According to HLE17, a 2D form of S4TeZr has a VBM depth below vacuum of 7.67 eV.
According to DFT (PBEsol), a 2D form of disodium hexachloropalladate (R-3) (2-layer-thick film) has a VBM depth below vacuum of 7.73 eV.
At the hybrid DFT (HSE06) level, the (100) surface of Ag4O5Te (I4/m) (12.4 Å slab) shows a VBM depth below vacuum of 6.70 eV.
According to WC, a (11-20)-oriented film of CdInPSe (roughly 8 angstroms thick, using the ordered phase's crystallographic axes, outermost phosphorus atoms replaced by antimony) has a VBM depth below vacuum of 5.04 eV.
According to DFT (PBEsol), the (010) surface of Bi2Ca2Cd (Cmc21) (17.5 Å slab) has a VBM depth below vacuum of 3.07 eV.
According to SCAN, the (110) surface of BeS2Zn (Pmn21) (9.7 Å slab) has a VBM depth below vacuum of 5.81 eV.
According to DFT (r2SCAN), the (010) surface of Y2BiSbO8 (Cmmm) (3.6 Å film) has a VBM depth below vacuum of 6.23 eV.
At the r²SCAN+D3(BJ) level, the (11-20) surface of InBSb2 (P3m1) (6.1 Å film) shows a VBM depth below vacuum of 4.04 eV.
At the DFT (PBEsol) level, the (10-11) surface of BiLaO3 (R-3) (10.2 Å slab) shows a VBM depth below vacuum of 5.51 eV.
According to DFT (PBEsol), the (001) surface of Cs4O4Ru (I4/m) (5.9 Å slab) (remark: not the ground state) has a VBM depth below vacuum of 1.79 eV.
At the DFT (PBEsol) level, the (010) surface of Bi2Cs2Pd (Cmcm) (22.7 Å slab) shows a VBM depth below vacuum of 2.51 eV.
At the DFT (r2SCAN) level, the (100) surface of Ag2CdS4Si (I-42m) (13.8 Å slab) shows a VBM depth below vacuum of 6.25 eV.
At the DFT (r2SCAN) level, the (010) surface of ScIn3S6 (P21/m) (3.8 Å film) shows a VBM depth below vacuum of 6.68 eV.
At the HSE03 level, the (100) surface of Br2Cl4Cs2S (I4/mmm) (11.1 Å slab) shows a VBM depth below vacuum of 6.73 eV.
At the hybrid DFT (HSE06) level, the (100) surface of dicadmium stannate (C2/m) (10.0 Å slab) shows a VBM depth below vacuum of 6.73 eV.
According to HSEsol, the (110) surface of AsIn2Sb (Pmc21) (7.7 Å slab) has a VBM depth below vacuum of 5.16 eV.
At the DFT (LDA) level, the (100) surface of In3Ga2P5 (I-4m2) (6.0 Å film) shows a VBM depth below vacuum of 5.35 eV.
According to DFT (PBEsol), the (11-20) surface of BeCdTe3Zn (P3m1) (8.5 Å slab) has a VBM depth below vacuum of 5.31 eV.
According to hybrid DFT (HSE06), the (110) surface of In2SnS (I-42d) (8.8 Å film) has a VBM depth below vacuum of 4.85 eV.
At the DFT (PBEsol) level, the (110) surface of Ag3RbSe2 (C2/m) (8.3 Å slab) shows a VBM depth below vacuum of 4.14 eV.
At the r²SCAN+rVV10 level, the (100) surface of CaCu2GeS4 (I-42m) (14.5 Å film) shows a VBM depth below vacuum of 5.15 eV.
According to rVV10, a 2D form of HfS3SeZr (C2/m) (layer number N = 1) has a VBM depth below vacuum of 6.18 eV.
According to DFT (PBEsol), the (10-10) surface of AlO3Si (P-31m) (8.2 Å slab) has a VBM depth below vacuum of 5.92 eV.
According to WC, the (110) surface of GeO4V (I41md) (6.6 Å slab) has a VBM depth below vacuum of 5.53 eV.
According to DFT (PBEsol), the (100) surface of Bi2KO4Rb (C2) (13.1 Å slab) has a VBM depth below vacuum of 5.04 eV.
According to TPSS, the (100) surface of Rb2SnSrTe4 (I-42m) (13.0 Å slab) has a VBM depth below vacuum of 5.30 eV.
At the hybrid DFT (HSE06) level, the (010) surface of As2Ca (Pnma) (9.4 Å slab) shows a VBM depth below vacuum of 4.21 eV.
According to DFT (PBEsol), the (010) surface of In2Al3P4Sb (Cm) (4.1 Å film) has a VBM depth below vacuum of 5.55 eV.
At the DFT (r2SCAN) level, a (110)-oriented film of barium vanadium trisulfide (about 11 Å thick, with oxygen in place of the outermost sulfur) (remark: doubtful) shows a VBM depth below vacuum of 3.42 eV.
At the HSE12 level, the (010) surface of laurionite-type BaClHO (7.1 Å slab) shows a VBM depth below vacuum of 6.65 eV.
At the DFT (r2SCAN) level, the (11-20) surface of KInO2 (P63/mmc) (5.0 Å film) shows a VBM depth below vacuum of 4.49 eV.
At the HISS+SOC level, the (010) surface of Cd2STe (Pmc21) (15.0 Å slab) shows a VBM depth below vacuum of 5.86 eV.